First-principles data

formula  system  method  remark  result
Br at the coincidence interface of Cu(111) with N-terminated TiN(111)  substituting on the most compressed Cu site, one solute atom per 0.66 nm², matched at 4:3 surface cells, rotated by 30°, TiN strained by -2.4% and -2.4%  r2SCAN meta-GGA  not checked against measurements; an idealized interface, with no sites tried inside the TiN  segregation energy from a substitutional site in bulk Cu (negative if bound) -0.09 eV
W-doped Σ19(331)[1-10] symmetric tilt GB of fcc Cu  one solute atom per 1.11 nm²  RPBE  the same calculation in r2SCAN missed its lab check  segregation energy from a substitutional site in bulk Cu (negative if bound) (most stable site) -0.27 eV
Ge at the coincidence interface of Cu(111) with Ta-terminated WC-type TaN(0001)  one solute atom per 0.66 nm², matched at 4:3 surface cells, rotated by 30°, TaN strained by -0.6% and -0.6%  RPBE  not checked against measurements; an idealized interface, with no sites tried inside the TaN  segregation energy from a substitutional site in bulk Cu (negative if bound) (most stable site) -0.40 eV
Te segregant at the coincidence interface between Cu(111) and β-Si3N4(0001)  substituting on the most open Cu site, one solute atom per 0.50 nm², matched at 9:1 surface cells, rotated by 0°, Si3N4 strained by -0.3% and -0.3%  r2SCAN meta-GGA  not checked against measurements; an idealized interface, with no sites tried inside the Si3N4  segregation energy from a substitutional site in bulk Cu (negative if bound) -0.95 eV